We ran HSE06 hybrid DFT on interstitial molecular O2 in amorphous InGaZnO4 (vs. gas-phase O2, Fermi level set to the CB edge) (remark: a learned potential made the glass; not checked against measurements, and a related check on crystals missed; without dispersion) and found that its standard deviation over sites beside voids of the formation energy (charge 0) is 0.46 eV, its standard deviation over sites beside voids of the formation energy (charge -1) is 0.30 eV and its standard deviation over sites beside voids of the formation energy (charge -2) is 0.32 eV.